DFT results

SnTiVN4 [Cmc2_1] was studied in r2SCAN, where its D_calc equals 6.335 g cm⁻³, its average nearest-neighbor distance equals 2.002 Å, its lattice parameter a equals 2.910 Å, its unit-cell parameter b equals 9.632 Å, its c equals 10.23 Å and its Sn-site bond length averaged over the 6 nearest neighbours equals 2.215 Å.

Within r2SCAN, Sr2HfSnS6 [P4mm] is found to have a D_calc of 4.124 g cm⁻³, an average nearest-neighbor distance of 2.546 Å, a lattice parameter a of 4.734 Å, a c of 11.95 Å and a S-site bond length averaged over the 2 nearest neighbours of 2.645 Å.

CuRhNi2Al2 [Amm2] was studied in r2SCAN, where its D_calc equals 7.656 g cm⁻³, its average nearest-neighbor distance equals 2.493 Å, its lattice parameter a equals 3.661 Å, its unit-cell parameter b equals 3.738 Å, its c equals 10.71 Å and its Rh-site bond length averaged over the 12 nearest neighbours equals 2.570 Å.

ordered Ga0.5Al0.5Sb [P3m1] was studied in HSE06, where its D_calc equals 4.848 g cm⁻³, its average nearest-neighbor distance equals 2.662 Å, its lattice parameter a equals 4.339 Å, its c equals 21.44 Å and its Sb-site bond length averaged over the 4 nearest neighbours equals 2.665 Å.

Within PBEsol, ScY2Ga2N5 [Imm2] is found to have a D_calc of 4.991 g cm⁻³, an average nearest-neighbor distance of 2.068 Å, a lattice parameter a of 3.445 Å, a unit-cell parameter b of 3.454 Å, a c of 24.17 Å and an Y-site bond length averaged over the 4 nearest neighbours of 2.215 Å.

cubic antiperovskite Ca3GeO [Pm-3m] (+2% (001) biaxial strain) was studied in r2SCAN, where its D_calc equals 3.202 g cm⁻³, its average nearest-neighbor distance equals 2.570 Å, its shortest center-to-vertex distance in the O coordination polyhedron equals 2.341 Å, its maximum first-shell bond length around oxygen equals 2.405 Å and its out-of-plane strain normal to (001) equals -0.709 %.

Within r2SCAN, TaW4MoC6 [P3m1] is found to have a D_calc of 11.71 g cm⁻³, an average nearest-neighbor distance of 2.000 Å, a lattice parameter a of 3.159 Å, a c of 17.80 Å and a C-site bond length averaged over the 4 nearest neighbours of 2.048 Å.

Ti3MoCu2 [P-3m1] was studied in r2SCAN, where its D_calc equals 6.876 g cm⁻³, its average nearest-neighbor distance equals 2.667 Å, its lattice parameter a equals 4.378 Å, its c equals 5.335 Å and its Cu-site bond length averaged over the 14 nearest neighbours equals 2.853 Å.